Calculated properties

crystal; symmetry; method; result
triclinic O₉Se₃Sr₂Zn; No. 2; HSE06 hybrid DFT; calculated band gap 5.44 eV
rhombohedral LiZnF₃ (lithium zinc fluoride); No. 161; r2SCAN meta-GGA; "11 component of the elastic stiffness tensor in Voigt notation 135 GPa; 12 component of the elastic stiffness tensor in Voigt notation 59.6 GPa; 13 component of the elastic stiffness tensor in Voigt notation 54.4 GPa; 33 component of the elastic stiffness tensor in Voigt notation 124 GPa; 44 component of the elastic stiffness tensor in Voigt notation 39.0 GPa; 14 component of the elastic stiffness tensor in Voigt notation 0.6 GPa"
monoclinic intermetallic Mg₄Cu₂Ga₅; No. 10; r2SCAN meta-GGA; "⟨q_Bader⟩(Mg) 1.57 e; ⟨q_Bader⟩(Cu) -1.07 e; ⟨q_Bader⟩(Ga) -0.83 e"
tetragonal intermetallic HfZrCu₂; No. 123; r2SCAN meta-GGA; "ratio of absorption cross-section to particle volume for a small sphere suspended in water at wavelengths of 400 to 700 nm 20 μm²/μm³; ratio of absorption cross-section to particle volume for a small sphere suspended in water at wavelengths of 700 to 1350 nm 6.0 μm²/μm³"
tetragonal BaSrZn₂F₈ (barium strontium zinc fluoride); No. 82; r2SCAN shifted to the HSE06 gap; "static index of refraction (electronic only) 1.47; electronic dielectric constant 2.16; index of refraction at 589 nm 1.48; optical birefringence (λ → ∞) 0.002; Δn at 589 nm 0.002; Abbe number 93"
triclinic NaCuZr₂F₁₁ (sodium copper zirconium fluoride); No. 2; r2SCAN meta-GGA; spontaneous magnetization 0.056 T
monoclinic Cs₂KGaI₄ (cesium potassium gallium iodide); No. 10; HSE06 hybrid DFT; "calculated Eg (direct) 3.97 eV; calculated Eg^SOC 3.70 eV; calculated lowest direct bandgap including spin-orbit interaction 3.86 eV"
Rb3As; P63/mmc; r2SCAN+rVV10 shifted to the HSE06 gap; "no(589 nm) 1.82; nc(589 nm) 2.93"
Hf2GeN; P63/mmc; r2SCAN meta-GGA; "nearest-neighbour bond length d(Hf–N) 2.25 Å; nearest-neighbour bond length d(Hf–Ge) 2.80 Å"
trigonal SrLa₂As₃ (strontium lanthanum arsenide); No. 164; r2SCAN+rVV10; "ratio of absorption cross-section to particle volume for a small sphere suspended in water at wavelengths of 400 to 700 nm 14 μm²/μm³; ratio of absorption cross-section to particle volume for a small sphere suspended in water at wavelengths of 700 to 1350 nm 14 μm²/μm³"
monoclinic intermetallic Ca₂AgGa₂; No. 12; r2SCAN meta-GGA; "reflectance at a wavelength of 450 nm 55 %; reflectance at a wavelength of 550 nm 57 %; reflectance at a wavelength of 633 nm 61 %; reflectance at a wavelength of 650 nm 62 %"
monoclinic Rb₅ThO₅ (rubidium thorium oxide); No. 12; HSE06 hybrid DFT; calculated band gap 0.54 eV
monoclinic Ba₂LaAl₂Sb₄ (barium lanthanum aluminum antimonide); No. 12; r2SCAN+rVV10; DOS at EF 0.43 per eV per atom
rhombohedral S₃SeTe₄Y₈; No. 166; r2SCAN+rVV10; "real relative permittivity (n² − k²) at 633 nm 0.20; ε2 at 633 nm 14"
orthorhombic intermetallic Zr₃Au₂Zn₉; No. 71; r2SCAN meta-GGA; "real relative permittivity (n² − k²) at 633 nm -3.4; ε2 at 633 nm 20"
tetragonal intermetallic Mg₃NbPd₄; No. 123; r2SCAN meta-GGA; "ratio of absorption cross-section to particle volume for a small sphere suspended in water at wavelengths of 400 to 700 nm 21 μm²/μm³; ratio of absorption cross-section to particle volume for a small sphere suspended in water at wavelengths of 700 to 1350 nm 4.1 μm²/μm³"
tetragonal La₂Ir₄Ga₃Ge (lanthanum iridium gallium germanide); No. 115; r2SCAN meta-GGA; total DOS at the Fermi energy calculated with SOC 0.52 per eV per atom
Bi2IrS4Br; C2/m; r2SCAN+rVV10; "nearest-neighbour bond length d(Ir–S) 2.39 Å; nearest-neighbour bond length d(Bi–S) 2.65 Å; nearest-neighbour bond length d(Bi–Br) 3.17 Å"
triclinic PtAuCl₄ (platinum gold chloride); No. 2; r2SCAN+rVV10; "effective electron mass at 14° to the c direction 0.84 m_e; electron effective mass me* at 3° to [11̄0] 9.7 m_e"
monoclinic Cs₃Y₂BiSe₆ (cesium yttrium bismuth selenide); No. 12; r2SCAN+rVV10; "5p orbital population per Cs atom (occupied states) 6.0; occupied Cs 5p band centre relative to the VBM -8.25 eV; 4d orbital population per Y atom (occupied states) 1.7; 6s orbital population per Bi atom (occupied states) 2.0; occupied Bi 6s band centre relative to the VBM -9.68 eV; 6p orbital population per Bi atom (occupied states) 2.2"
orthorhombic YIrSi (yttrium iridium silicide); No. 62; r2SCAN meta-GGA; "reflectance at a wavelength of 450 nm 41 %; reflectance at a wavelength of 550 nm 41 %; reflectance at a wavelength of 633 nm 41 %; reflectance at a wavelength of 650 nm 41 %"
Sr2Pt4Zn3Ge; P-4m2; r2SCAN meta-GGA; K0 103 GPa
beta-MoB2; R-3m; r2SCAN meta-GGA; "reflectance at a wavelength of 450 nm 42 %; reflectance at a wavelength of 550 nm 46 %; reflectance at a wavelength of 633 nm 49 %; reflectance at a wavelength of 650 nm 50 %"
tetragonal ScMnNiSi₂ (scandium manganese nickel silicide); No. 119; r2SCAN meta-GGA; net magnetization 0.00 μB/atom
monoclinic C₁₆H₁₂N₂; No. 14; r2SCAN+rVV10; "nearest-neighbour bond length d(C–H) 1.08 Å; nearest-neighbour bond length d(C–N) 1.31 Å; shortest C–C bond length 1.39 Å"
MgHfWO6; P42nm; HSE06 hybrid DFT; calculated band gap 3.97 eV
cubic Ra₂YbRuO₆ (radium ytterbium ruthenium oxide); No. 225; HSE06 hybrid DFT; calculated band gap 2.22 eV
rhombohedral BaPd₂Si (barium palladium silicide); No. 166; r2SCAN meta-GGA; "ratio of absorption cross-section to particle volume for a small sphere suspended in water at wavelengths of 400 to 700 nm 31 μm²/μm³; ratio of absorption cross-section to particle volume for a small sphere suspended in water at wavelengths of 700 to 1350 nm 4.7 μm²/μm³"
monoclinic intermetallic Ni₂Ir; No. 12; r2SCAN meta-GGA; "nearest-neighbour bond length d(Ni–Ir) 2.53 Å; shortest Ni–Ni bond length 2.53 Å"
hexagonal intermetallic Mg₃Zn₄; No. 176; r2SCAN meta-GGA; "bandwidth of hyperbolic dispersion 0.00 eV; ⟨ε2^inter⟩ (800–2500 nm) 90"
NiRuAl2; P4/mmm; r2SCAN meta-GGA; "real relative permittivity (n² − k²) at 633 nm -3.2; ε2 at 633 nm 13"
mawsonite (Cu₆Fe₂S₈Sn); -; r2SCAN meta-GGA; "11 component of the elastic stiffness tensor in Voigt notation 129 GPa; 12 component of the elastic stiffness tensor in Voigt notation 41.2 GPa; 13 component of the elastic stiffness tensor in Voigt notation 59.8 GPa; 33 component of the elastic stiffness tensor in Voigt notation 110 GPa; 44 component of the elastic stiffness tensor in Voigt notation 39.7 GPa; 66 component of the elastic stiffness tensor in Voigt notation 20.8 GPa"